{"compound": "tetragonal LiLaSn2O6", "space_group": "P4/mmm", "method": "MACE-MPA-0 (machine-learned potential)", "B0 [GPa]": 151}